First-principles data

[r²SCAN+rVV10//rev-vdW-DF2] formation of Mo(CO)* and CO* from Mo(CO)2* on (10-11)-oriented hexagonal MoSi2 with a terminating Si layer (remark: this method puts whole depositions too far uphill; the surface itself rearranges): reaction energy (each species adsorbed separately) = 0.56 eV
[r²SCAN+rVV10//rev-vdW-DF2] Ni(CO)2(ads) → Ni(CO)(ads) + CO(ads) on mixed-terminated (Al/Ni) NiAl(110) (remark: this method puts whole depositions too far uphill): reaction energy (each species adsorbed separately) = 0.39 eV
[optB88-vdW//rev-vdW-DF2] SiH2Br* → SiHBr* + H* on C49 TiSi2(021) (Si-terminated, a < c < b setting) (remark: not checked against measurements): reaction energy (each species adsorbed separately) = -0.13 eV
[optB88-vdW//rev-vdW-DF2] reaction CH3C* + O* → CH2C* + OH* on the Rh(211) surface (remark: not checked against measurements): reaction energy (each species adsorbed separately) = -0.08 eV
[r²SCAN+rVV10] amorphous SiO2 surface with an OH density of 4.1 nm⁻², reaction O-H* + MoCl5 → O-MoCl4* + HCl at a full inhibitor layer of ethanol (bound by EtOH + OH* → C2H5O* + H2O; 3.4 per nm²), 1.45 nm² cell (remark: not checked against measurements; one patch of a glass that a learned potential made; other bonds change too; the slab has a lower form): reaction energy (from the separated reactants to the adsorbed products) = 0.64 eV, reaction energy (from the separated reactants to the separated products) = 0.05 eV
[optB88-vdW//rev-vdW-DF2] the reaction Ta(N(CH3)2)3* → Ta(N(CH3)2)2* + N(CH3)2* on Si-terminated TaSi2(10-12) (remark: this method puts whole depositions too far uphill): reaction energy (each species adsorbed separately) = -0.32 eV
[optB88-vdW//r²SCAN+rVV10] bare Ru(0001), reaction Hf(NMe2)4 → C8H23HfN4* + H* (by C-H scission; Hf(NMe2)4 = tetrakis(dimethylamido)hafnium) at a full inhibitor layer of acetic acid (bound by AcOH → C2H3O2* + ½ H2; 7.6 per nm²), less one molecule per cell,, 1.57 nm² cell (remark: not checked against measurements; a product has no bond to the surface, and might desorb): reaction energy (from the separated reactants to the adsorbed products) = 0.09 eV
[r²SCAN+rVV10//rev-vdW-DF2] reaction CH2CO* + O* → CHCO* + OH* on the Ni(111) surface (remark: not checked against measurements): reaction energy (each species adsorbed separately) = -0.36 eV
[RPBE//rev-vdW-DF2] reaction Ir(cod)(Cp)* + O* → Ir(cod)* + cyclo[CH(O)CHCHCHCH]* on Ir(111), cod: 1,5-cyclooctadiene (remark: this method puts whole depositions too far uphill): reaction energy (each species adsorbed separately) = -1.82 eV
[HSE06-D3(BJ)//r²SCAN+rVV10] amorphous Al2O3 surface with an OH density of 7.2 nm⁻², reaction [C2F3O2]* + MoO2Cl2 → Cl* + [C2F3O2]MoO2Cl* at a full inhibitor layer of CF3COOH (bound by CF3COOH + OH* → C2O2F3* + H2O; 3.6 per nm²), less one molecule per cell,, 1.11 nm² cell (remark: not checked against measurements; in the adsorbed product the ligand only bridges to the surface; one patch of a glass that a learned potential made; the slab has a lower form): reaction energy (from the separated reactants to the adsorbed products) = 0.17 eV
[optB88-vdW//rev-vdW-DF2] the reaction Al(N(CH3)2)(CH3)* → Al(CH3)* + N(CH3)2* on Mo(321) (remark: this method puts whole depositions too far uphill): reaction energy (each species adsorbed separately) = -0.67 eV
[optB88-vdW//rev-vdW-DF2] Al(CH3)2Cl + CoCl2 → Al(CH3)2Cl2 + CoCl reaction with all species adsorbed on Al/Co-terminated CoAl(110) (remark: this method puts whole depositions too far uphill; a bond is so stretched that an adsorbate may be little more than its pieces; a pose with a barely broken bond is lower; the program warned about an electronic state): reaction energy (each species adsorbed separately) = -0.63 eV